With r²SCAN+SOC, we obtain for a (0001)-oriented surface of Rh3In4 (space group R-3m) (14.5 Å slab) a γ_surf of 1.07 J/m2.
Calculations on a (010)-oriented surface of Ru2Co3Ni2 (space group Cm) (3.6 Å slab) with MACE-MPA-0 (machine-learned potential) yield a γ_surf of 2.34 J/m2.
With DFT-HSE06, we obtain for a (110)-oriented surface of La2RuPd (space group Fm-3m) (7.5 Å slab) (remark: doubtful: it includes the strain energy of another functional's geometry) a γ_surf of 0.98 J/m2.
With DFT-PBEsol, we obtain for a (001)-oriented surface of BiRhO3 (space group Pnma) (5.3 Å slab) a γ_surf of 0.93 J/m2.